Simulation summary

Within PET-OMat-S (machine-learned potential), a Ge_Bi center in orthorhombic K2AuBi in Cmcm (1 out of 8) is found to have a substitution energy E_sub of 0.7 eV.